Calculated properties

Calculations on Pd2RhFe2 (space group C2/m) with r2SCAN yield a net moment of 1.6 μB per atom. With r²SCAN+U, we obtain for CuBa3Sb2O9 (space group C2/m) a net moment of 0.0 μB per atom. Calculations on U2ThCs3O9 (space group P3m1) with r²SCAN+U yield a net moment of 0.1 μB per atom. Calculations on PuCuAcO6 (space group C2) with r2SCAN yield a net moment of 0.0 μB per atom.